At the r²SCAN level, CoIrCuSi (space group F-43m) shows a reflectance at 450 nm of 47 %, a reflectance at 550 nm of 54 %, a reflectance at 633 nm of 58 % and a reflectance at 650 nm of 60 %.
According to r²SCAN, Zn$_3$Ca$_2$Sr$_2$ (space group R-3m, #166) has a reflectance at 450 nm of 54 %, a reflectance at 550 nm of 55 %, a reflectance at 633 nm of 60 % and a reflectance at 650 nm of 61 %.
At the r²SCAN level, GaPt$_5$Sc (space group P4/mmm, #123) shows a reflectance at 450 nm of 65 %, a reflectance at 550 nm of 57 %, a reflectance at 633 nm of 57 % and a reflectance at 650 nm of 57 %.
According to r²SCAN, Y2PtGe2 (space group P4/mbm) has a reflectance at 450 nm of 48 %, a reflectance at 550 nm of 48 %, a reflectance at 633 nm of 48 % and a reflectance at 650 nm of 48 %.
According to r²SCAN, C15 Mn$_2$Tb (space group Fd-3m, #227) has a reflectance at 450 nm of 49 %, a reflectance at 550 nm of 49 %, a reflectance at 633 nm of 54 % and a reflectance at 650 nm of 55 %.
According to r²SCAN, Sc3Pd2Al3 (space group P-62m) has a reflectance at 450 nm of 53 %, a reflectance at 550 nm of 58 %, a reflectance at 633 nm of 58 % and a reflectance at 650 nm of 58 %.
According to r²SCAN, SnTa$_2$B (space group P6$_3$/mmc, #194) has a reflectance at 450 nm of 43 %, a reflectance at 550 nm of 41 %, a reflectance at 633 nm of 43 % and a reflectance at 650 nm of 45 %.
At the r²SCAN+rVV10 level, ScYSb$_2$ (space group P4/mmm, #123) shows a reflectance at 450 nm of 42 %, a reflectance at 550 nm of 42 %, a reflectance at 633 nm of 42 % and a reflectance at 650 nm of 43 %.
At the r²SCAN level, SrAg2Zn4 (space group I4/mmm) shows a reflectance at 450 nm of 60 %, a reflectance at 550 nm of 53 %, a reflectance at 633 nm of 57 % and a reflectance at 650 nm of 60 %.
At the r²SCAN level, Sn$_2$AuP (space group R-3m, #166) shows a reflectance at 450 nm of 76 %, a reflectance at 550 nm of 72 %, a reflectance at 633 nm of 75 % and a reflectance at 650 nm of 75 %.
According to r²SCAN+rVV10, Bi$_4$SnY$_5$ (space group I4/m, #87) has a reflectance at 450 nm of 38 %, a reflectance at 550 nm of 34 %, a reflectance at 633 nm of 35 % and a reflectance at 650 nm of 35 %.
According to r²SCAN, Mg6Au5Sn (space group Immm) has a reflectance at 450 nm of 87 %, a reflectance at 550 nm of 88 %, a reflectance at 633 nm of 88 % and a reflectance at 650 nm of 88 %.
According to r²SCAN, NbVFe2 (space group P4/mmm) has a reflectance at 450 nm of 53 %, a reflectance at 550 nm of 52 %, a reflectance at 633 nm of 56 % and a reflectance at 650 nm of 57 %.
According to r²SCAN, Zn$_2$AuAg$_8$ (space group C2/m, #12) has a reflectance at 450 nm of 65 %, a reflectance at 550 nm of 92 %, a reflectance at 633 nm of 94 % and a reflectance at 650 nm of 94 %.
At the r²SCAN level, AlZn$_3$Ag$_4$ (space group P4/mmm, #123) shows a reflectance at 450 nm of 67 %, a reflectance at 550 nm of 67 %, a reflectance at 633 nm of 68 % and a reflectance at 650 nm of 68 %.
At the r²SCAN+rVV10 level, La3SnN (space group Pm-3m) shows a reflectance at 450 nm of 43 %, a reflectance at 550 nm of 44 %, a reflectance at 633 nm of 43 % and a reflectance at 650 nm of 43 %.